praseodymium zirconium nitride PrZrN$_{2}$ [R$\bar{3}$m, rhombohedral] | r²SCAN | volume 14 Å³ per atom
tantalum nickel phosphide TaNiP [Pnma, orthorhombic], (210) slab | the study of adsorption in HSE06+D4 (starting from r2SCAN's structures) | adsorption energy of COOH by HSE06+D4 -1.96 eV | adsorption energy of COOH less that of HCOO by HSE06+D4 1.04 eV | adsorption energy of HCOO by HSE06+D4 -2.99 eV
Ga$_{27}$As$_{26}$N [P1, triclinic] | r²SCAN | bulk modulus 74 GPa
barium niobium oxide Ba$_{2}$Nb$_{5}$O$_{9}$ [P4/mmm, tetragonal], C interstitial (C$_{i}$) | GGA-PBEsol | binding energy of one added C atom -0.01 eV | volume that one added C atom takes up 7.1 Å³ | change of the cell's net moment with one C atom added 0.00 μB
Sc$_{3}$CO$_{2}$ (010) surface [Immm, orthorhombic] | r²SCAN | adsorption energy of whole N2 in r2SCAN -0.43 eV
ordered Sn$_{0.5}$Ge$_{0.5}$O$_{2}$ [Cmmm, orthorhombic] | DD-r2SCANH with spin-orbit coupling | calculated band gap 4.1 eV
layered perovskite Sr$_{2}$MoO$_{4}$ | GGA-PBEsol | volume 14 Å³ per atom
cobalt rhodium silver arsenide Co$_{23}$Rh$_{24}$AgAs$_{24}$ [Pm, monoclinic] | r²SCAN | energy of formation -0.2 eV per atom
intermetallic Ti$_{2}$CrRh (212) surface [P4/mmm, tetragonal] | r²SCAN | surface energy 2.5 J/m²
intermetallic Mn$_{3}$Ir$_{5}$ [Cmmm, orthorhombic] | r²SCAN | largest atomic moment 3.52 μB | magnetisation 0.22 T | size of the spin polarisation at Fermi level 49 % | lead of parallel spins over the best other order -201 meV per magnetic atom
Ba2La2Co4O11 [Pmmm] | r2SCAN+U | largest atomic moment 2.60 μB | magnetisation 0.00 T | size of the spin polarisation at Fermi level 0.00 % | lead of parallel spins over the best other order -72 meV per magnetic atom
MoMn3B4 [Pm] | r²SCAN | net moment 0.9 μB per atom